First-principles data

Pb2SeTe (R-3m), (11-20) surface plane, film 8.9 angstroms in thickness by LAK (remark: doubtful: it includes the strain energy of another functional's geometry) => surface energy 0.2 J/m2
C54 TiGe2 (Fddd), (010) surface, 10.8 Å film by PBEsol => surface energy 1.6 J/m2
NiAs-type chromium(II) telluride, (11-20) surface plane, film 6.2 angstroms in thickness by PBEsol (remark: doubtful: it includes the strain energy of another functional's geometry) => surface energy 0.7 J/m2
elemental gallium (Ga) (R-3m), (0001) surface plane, film 12.3 angstroms in thickness by PET-OMat-S (machine-learned potential) => surface energy 0.7 J/m2 [experiment: Ga (Cmce): mean surface energy 0.767 J/m² (283 to 293 K)]